First-principles data

mBJ predicts that GaAl2B3N6 (space group P3m1) (+3% shear strain between [11-20] and [1-100]) has a hole mass (harmonic mean over directions) of 0.801 m_e.

GGA-PBEsol gives KMgNiO6I (space group P312) (remark: doubtful) a hole mass (harmonic mean over directions) of 3.698 m_e.

GGA-PBE predicts that Mg4SSeTe2 (space group Pm) (pressure: 1.5 GPa) has a hole mass (harmonic mean over directions) of 0.624 m_e.

r²SCAN predicts that a nanosheet of In2SbI has a hole mass (harmonic mean over directions) of 0.171 m_e.

r²SCAN predicts that NaMgBO3 (space group C2/c) (remark: doubtful) has a hole mass (harmonic mean over directions) of 1.619 m_e.

GLLB-SC predicts that TeMoO6 (space group P4/mbm) (pressure: 5 GPa) (remark: doubtful) has a hole mass (harmonic mean over directions) of 2.047 m_e.

LDA predicts that hexagonal La2O3 (space group P-3m1) (biaxially strained by -3% in the (0001) plane) has a hole mass (harmonic mean over directions) of 1.252 m_e.

GGA-PBE gives BaCa2PAs (space group P4mm) (remark: doubtful) a hole mass (harmonic mean over directions) of 1.538 m_e.

GGA-PBEsol predicts that Zn2GaAl3O8 (space group Cm) (+1.6% biaxial strain in the (100) plane) (remark: doubtful) has a hole mass (harmonic mean over directions) of 1.470 m_e.

non-SCC DFTB (tight binding) gives w-BN (space group P63mc) (-3% uniaxial strain along [0001]) a hole mass (harmonic mean over directions) of 0.792 m_e, an energy relative to the unstrained cell of 14.42 meV/atom and a uniaxial stress, positive in tension of -25.66 GPa.

GGA-PBEsol gives K4InTaCl12 (space group R-3m) (biaxially strained by +3% in the (0001) plane, cell otherwise fixed) a hole mass (harmonic mean over directions) of 2.368 m_e, an energy relative to the unstrained cell of 1.921 meV/atom and a mean in-plane stress, positive in tension of 0.616 GPa.

SCAN gives a nanosheet of ScGe2SbS5 (+0.5% equibiaxial in-plane strain) a hole mass (harmonic mean over directions) of 0.590 m_e.

RPBE gives Na2CO3 (space group C2/m) (remark: doubtful) a hole mass (harmonic mean over directions) of 3.284 m_e.

LDA gives SnO (space group Cmc2_1) (pressure: 2 GPa) a hole mass (harmonic mean over directions) of 0.917 m_e.

LAK gives ordered Sn0.25Si0.75O2 (space group C2) (remark: doubtful) a hole mass (harmonic mean over directions) of 4.445 m_e.

GGA-PBE gives MgZnGe2O6 (space group R3) a hole mass (harmonic mean over directions) of 2.181 m_e.

r²SCAN predicts that InTe (space group P-6m2) (biaxially strained by -0.75% in the (0001) plane) has a hole mass (harmonic mean over directions) of 0.178 m_e. Experimentally, unstrained InTe (tetragonal, I4/mcm) has a hole mass of 0.26 m_e.

PBE+D4 predicts that beta-SiC has a hole mass (harmonic mean over directions) of 0.504 m_e. Experiment gives it a hole mass of 0.45 m_e (3C).

revTPSS predicts that Ba2TiSnO6 (space group P4/mmm) (uniaxially strained by +1.5% along [100]) (remark: doubtful) has a hole mass (harmonic mean over directions) of 1.093 m_e.

GGA-PBEsol gives Pb2SnTiO6 (space group Fm-3m) a hole mass (harmonic mean over directions) of 0.526 m_e.

GLLB-SC predicts that Mg2ZnO3 (space group Immm) (biaxially strained by +4.5% in the (001) plane) (remark: doubtful) has a hole mass (harmonic mean over directions) of 2.978 m_e.

SCAN gives Hf4Pt3NiGe4 (space group R3m) (on the lattice of Ti4Pt3NiGe4) a hole mass (harmonic mean over directions) of 0.498 m_e.

r²SCAN gives ScYAl2O6 (space group P4/mmm) a hole mass (harmonic mean over directions) of 0.723 m_e.

GLLB-SC predicts that InAl3Sb4 (space group Amm2) (+1% uniaxial strain along [001]) has a hole mass (harmonic mean over directions) of 0.150 m_e.